LAK ΔSCF on r2SCAN geometries gives an O atom (neighbours Ga at 1.78 Å (which has 4 O), Zn at 1.98 Å (4 O), In at 2.08 Å (6 O); 3.25 Å from the defect) at an O vacancy holding one H (charge -1; as H on metal; the missing O was bonded to 2 Ga and 2 Zn; nearest metals Zn at 1.3 Å, Zn at 1.6 Å, Ga at 2.3 Å, In at 2.8 Å and Ga at 3.2 Å) in amorphous InGaZnO4 quenched at 3 K/ps (remark: not checked against measurements; a learned potential made the glass; it may ionize in a larger cell; metals trap two of the electrons, and in HSE06 such forms are almost never as stable as charge +1; without the cell's charged background, about 0.2 eV higher per unit of positive charge) an O 1s core-level binding energy shift relative to the O average in the defect-free film of -0.53 eV.